DFT results

crystal; symmetry; case; theory; remark; defect concentration giving ΔκL/κL,0 = −10% at 300 K [per cm³]; defect concentration giving ΔκL/κL,0 = −50% at 300 K [per cm³]
3C-SiC; F-43m; interstitial F, charge -1, no free-carrier scattering; HSE06 (partly with r²SCAN force constants) + T-matrix and Boltzmann transport; "the same calculation in r2SCAN missed its lab check on dopants that give free carriers; the defect's scattering is probably a little low; may not be converged in the phonon mesh"; 1.1e+19; 1.9e+20